DFT results

DFT (r2SCAN) run on Mn2AlB2 MAB phase in Cmmm, +2.4% biaxial strain in the (001) plane finished: longest B–neighbour distance in the first coordination sphere = 1.773 angstrom, lattice strain Δd/d0 of the (001) planes = -0.928 %
DFT (r2SCAN) run on Nb5B6 in Cmmm, +1.5% uniaxial strain along [010] finished: longest B–neighbour distance in the first coordination sphere = 1.878 angstrom, mean ε_trans = -0.310 %
HSE06+D3 run on C4H12Al2B12Cl12 in P21/c, at 3 GPa finished: longest B–neighbour distance in the first coordination sphere = 1.798 angstrom, relative change in volume ΔV/V0 = -17.02 %
DFT (PBEsol) run on CoPdB₂ in P2₁/c, +2% uniaxial strain along [010] finished: longest B–neighbour distance in the first coordination sphere = 1.823 angstrom, mean ε_trans = -0.766 %
DFT (PBEsol) run on triiron boride (Fe₃B) in Pnma finished: longest B–neighbour distance in the first coordination sphere = 2.462 angstrom
DFT (r2SCAN) run on TiB in Pnma, +1.5% uniaxial strain along [100] finished: longest B–neighbour distance in the first coordination sphere = 1.810 angstrom, mean ε_trans = -0.268 %
HSE06+D3 run on C₆H₆BIO₂ in P1̄, at 1.5 GPa finished: longest B–neighbour distance in the first coordination sphere = 1.363 angstrom, relative change in volume ΔV/V0 = -10.67 %
DFT (r2SCAN) run on CrWB₈ in Pmn2₁, at 4 GPa finished: longest B–neighbour distance in the first coordination sphere = 2.268 angstrom, relative change in volume ΔV/V0 = -1.555 %
DFT (PBEsol) run on CoNiB in Aem2, +0.75% biaxial strain in the (100) plane finished: longest B–neighbour distance in the first coordination sphere = 2.136 angstrom, lattice strain Δd/d0 of the (100) planes = -0.662 %
HSE06+D3 run on C17H22B10 in P-1, at 0.5 GPa finished: longest B–neighbour distance in the first coordination sphere = 1.185 angstrom, relative change in volume ΔV/V0 = -4.204 %
DFT (r2SCAN) run on manganese tetraboride (MnB₄) in Pnnm, +2.25% uniaxial strain along [100] finished: longest B–neighbour distance in the first coordination sphere = 2.156 angstrom, mean ε_trans = -0.284 %
DFT (r2SCAN) run on CrB-type vanadium monoboride in Cmcm, -0.75% uniaxial strain along [100] finished: longest B–neighbour distance in the first coordination sphere = 1.790 angstrom, mean ε_trans = 0.145 %